Calculations on the reaction Al(N(CH3)2)2* + TiCpCl3* → Al(N(CH3)2)2Cl* + TiCpCl2* on Al-terminated γ-TiAl(110) with r2SCAN+rVV10//rev-vdW-DF2 (remark: this method puts whole depositions too far uphill; the energy of spin polarization is rev-vdW-DF2's; the slab's lower magnetic state isn't used) yield a reaction energy (each species adsorbed separately) of -1.31 eV. With ωB97M-V//r2SCAN+rVV10, we obtain for the reaction O-[C3H9Si]* + Hf(OiPr)4 → O-Hf(OiPr)3* + [C3H9Si]OiPr (Hf(OiPr)4 = tetraisopropoxohafnium) at a full inhibitor layer of (dimethylamino)trimethylsilane (bound by SiMe3(NMe2) + H* → SiC3H9* + C2H7N; 2.8 per nm²) on amorphous SiO₂ with 4.1 OH/nm² (1.45 nm² cell) (remark: not checked against measurements; one patch of a glass that a learned potential made; the slab has a lower form) a reaction energy (from the separated reactants to the adsorbed products) of -0.89 eV. With optB88-vdW//rev-vdW-DF2, we obtain for SiI₂CH₂CHCH₂(ads) → SiICH₂CHCH₂(ads) + I(ads) on Si-terminated CoSi₂(111) (remark: not checked against measurements) a reaction energy (each species adsorbed separately) of -0.26 eV. Calculations on the reaction [C6H6N]* + MoCl5 → Cl* + [C6H6N]MoCl4 at a full inhibitor layer of aniline (bound by aniline + OH* → C6H6N* + H2O; 2.3 per nm²), less one molecule per cell, on hydroxylated m-ZrO₂(1̄11), bridging OH coverage 4.5 nm⁻² (1.33 nm² cell) with r2SCAN+rVV10 (remark: not checked against measurements; in the adsorbed product the ligand only bridges to the surface; other bonds change too) yield a reaction energy (from the separated reactants to the adsorbed products) of -2.02 eV. With optB88-vdW//rev-vdW-DF2, we obtain for the formation of MoF* and F* from MoF₂* on the Mo/N-terminated β-Mo₂N(001) slab (remark: this method puts whole depositions too far uphill) a reaction energy (each species adsorbed separately) of 0.31 eV. With r2SCAN+rVV10//rev-vdW-DF2, we obtain for AlF* → Al* + F* on W(110) (remark: this method puts whole depositions too far uphill) a reaction energy (each species adsorbed separately) of 0.79 eV. With RPBE//rev-vdW-DF2, we obtain for the surface reaction Al(CH₃)F₂_ads → AlF₂_ads + CH₃_ads over Rh(211) (remark: this method puts whole depositions too far uphill) a reaction energy (each species adsorbed separately) of -0.39 eV. Calculations on the decomposition of surface-bound MoOCl₄ to surface-bound MoOCl₃ and Cl on Mo(110) with 23.2 coadsorbed B atoms per nm² (1.12 nm² cell) with rev-vdW-DF2 (remark: this method puts whole depositions too far uphill; an adsorbed state may be short-lived) yield a reaction energy (each species adsorbed separately) of -2.07 eV. With r2SCAN+rVV10//rev-vdW-DF2, we obtain for Nb(CH₃)* → Nb* + CH₃* on the Si-terminated (101̄2) surface of NbSi₂ (remark: this method puts whole depositions too far uphill; the surface itself rearranges) a reaction energy (each species adsorbed separately) of -0.36 eV. With HSE06-D3(BJ)//r2SCAN+rVV10, we obtain for the reaction MoO2Cl2 → MoO2Cl* + Cl* (opening one of the surface's Si-Si bonds) on H-capped silicon (100)-(2×1) surface, one H on each atom of the dimers (1.18 nm² cell) (remark: not checked against measurements; other bonds change too) a reaction energy (from the separated reactants to the adsorbed products) of -0.30 eV. Calculations on the step CoH* + H* ⟶ H₂* + Co* on the mixed Co/Si-terminated CoSi(100) slab with r2SCAN+rVV10//rev-vdW-DF2 (remark: this method puts whole depositions too far uphill; the energy of spin polarization is rev-vdW-DF2's; the slab's lower magnetic state isn't used) yield a reaction energy (each species adsorbed separately) of 0.24 eV. With optB88-vdW//r2SCAN+rVV10, we obtain for the reaction MoCl5 → MoCl5* (between the inhibitors) at a full inhibitor layer of butanethiol (bound by BuSH → C4H9S* + ½ H2; 6.1 per nm²), less one molecule per cell, on Cu(111) (clean surface) (1.48 nm² cell) (remark: not checked against measurements) a reaction energy (from the separated reactants to the adsorbed products) of -1.29 eV. With r2SCAN+rVV10//rev-vdW-DF2, we obtain for the reaction Al(N(CH3)2)3I* → Al(N(CH3)2)3* + I* on Al-terminated Al3Ta(110) (remark: this method puts whole depositions too far uphill) a reaction energy (each species adsorbed separately) of -0.62 eV. Calculations on PF₃* → PF₂* + F* on Al/Co-terminated CoAl(110) with r2SCAN+rVV10//rev-vdW-DF2 (remark: not checked against measurements; the slab's lower magnetic state isn't used) yield a reaction energy (each species adsorbed separately) of -0.46 eV. With HSE06-D3(BJ)//r2SCAN+rVV10, we obtain for the reaction O-[C5H13O2Si]* + Ru(EtCp)2 → O-Ru(EtCp)* + [C5H13O2Si]EtCp (Ru(EtCp)2 = bis(ethylcyclopentadienyl)ruthenium) at a full inhibitor layer of trimethoxy(propyl)silane (bound by Si(nPr)(OMe)3 + H* → SiC5H13O2* + CH4O; 1.6 per nm²) on amorphous Ta₂O₅ with 4.7 OH/nm² (1.27 nm² cell) (remark: not checked against measurements; one patch of a glass that a learned potential made; the slab has a lower form) a reaction energy (from the separated reactants to the separated products) of 4.38 eV. Calculations on the reaction Si-C + H2O → Si-OH + H-C of one molecule with one Si-C bond in a-SiOCN containing 11 at.% H (Si₄₀O₄₀N₁₈C₁₀H₁₄ cell) (at one 1.98 Å bond picked for a low transition state and for a low product, with the attacked Si bonded to 2 O, 1 N and 1 C, and the leaving C to 2 H and 2 Si at angles of 97°, 109° and 140° to the bond) with rev-vdW-DF2 on r2SCAN+rVV10 geometries (remark: the same calculation in r2SCAN+rVV10 missed its lab check on reaction energies; the glass is a bond-switching model) yield a reaction energy (from the free gas and the empty glass, negative if favourable) of -2.49 eV. Calculations on the reaction La-O + HF → La-F + H-O of one molecule with one La-O bond in non-crystalline LaAlO₃ (at one 2.53 Å bond picked for a low transition state, with the attacked La bonded to 6 O, and the leaving O to 1 Al and 3 La at angles of 96°, 98° and 174° to the bond) with r2SCAN+rVV10 (remark: this method missed its lab check on reaction energies; a learned potential made the glass; other bonds change too; the search is unsure in glasses with a metal; the molecule falls apart with no barrier; the attacked bond doesn't fully break) yield a reaction energy (from the free gas and the empty glass, negative if favourable) of -2.08 eV. With rev-vdW-DF2 on r2SCAN+rVV10 geometries, we obtain for the reaction Al-O + NH3 → Al-NH2 + H-O of one molecule with one Al-O bond in non-crystalline Al₂O₃ (lowest found in a search over such bonds) (remark: the same calculation in r2SCAN+rVV10 missed its lab check on reaction energies; a learned potential made the glass; the search is unsure in glasses with a metal; the attacked bond doesn't fully break) a reaction energy (from the free gas and the empty glass, negative if favourable) of 0.27 eV. Calculations on the elementary step CH₃C(CH)OH* + * → CH₃C(CH)O* + H* on Ir(211) with r2SCAN+rVV10//rev-vdW-DF2 (remark: not checked against measurements) yield a reaction energy (each species adsorbed separately) of -0.71 eV. Calculations on the reaction SiCl* → Cl* + Si* on Ni/Si-terminated NiSi(010) (axes b < a < c) with RPBE//rev-vdW-DF2 (remark: not checked against measurements) yield a reaction energy (each species adsorbed separately) of 0.17 eV. Calculations on the reaction CH2C(CH2)CH2O* → CH2C(CH)CH2O* + H* on Ru(10-15) with rev-vdW-DF2 (remark: not checked against measurements) yield a reaction energy (each species adsorbed separately) of -0.07 eV. With rev-vdW-DF2, we obtain for SiH₂CH₃* → CH₃* + SiH₂* on the Sc/Si-terminated ScSi(010) surface (lattice parameters c < a < b) (remark: not checked against measurements; the program warned about an electronic state) a reaction energy (each species adsorbed separately) of 0.03 eV. Calculations on the reaction 2 As (top layer) → As2(g) + a dimer vacancy (desorption of a group V dimer) at the two atoms of one dimer (bare As and bare As) on clean In0.5Ga0.5As(001)-c(4×4)β (the dimer is the middle one of its block, 1.38 nm² cell) with HSE06-D3(BJ)//r2SCAN+rVV10 (remark: not checked against measurements; for the first to leave a perfect terrace; one random arrangement of the alloy) yield a reaction energy (to the separated products) of 4.27 eV. Calculations on Ti(CH₃CH(CH₃)O)4(ad) → Ti(CH₃CH(CH₃)O)3(ad) + CH₃CH(CH₃)O(ad) on Al₃Ti(110) (Al-terminated) with r2SCAN+rVV10//rev-vdW-DF2 (remark: this method puts whole depositions too far uphill) yield a reaction energy (each species adsorbed separately) of 0.19 eV.